Calculations on Rb₂CaSn₂Se₄ (C2/m, no. 12) with PET-OMat-S (machine-learned potential) yield a shear modulus (Hill average) of 9.11 GPa, a Young's modulus (Hill average) of 23.70 GPa, a Poisson's ratio (Hill average) of 0.301, a longitudinal speed of sound in a polycrystal of 2.751 km/s, a transverse speed of sound in a polycrystal of 1.468 km/s and an elastic Debye temperature of 151.7 K.
Calculations on Nb3Si5C8 (P3m1) with PET-MAD-S 1.6 (machine-learned potential) yield a shear modulus (Hill average) of 101.1 GPa, a Young's modulus (Hill average) of 259.8 GPa, an elastic constant C11 of 362.1 GPa, an elastic constant C12 of 76.93 GPa, an elastic constant C13 of 139.1 GPa and an elastic constant C33 of 391.6 GPa.